Computed values

AlN, C-O pair (C_N–O_N), charge -1, spin 1/2, about Cs symmetry, nucleus: Al with 4 N at 1.89 to 1.93 Å, 2.94 Å from the atom with the most spin / DD-PBE0 on HSE06 geometries (remark: this charge is never the stable one; the isotropic part lacks core polarization) / isotropic component of the aluminum-27 hyperfine interaction -9.58 MHz / ²⁷Al dipolar hyperfine coupling b (A_∥ = a_iso + 2b) 3.17 MHz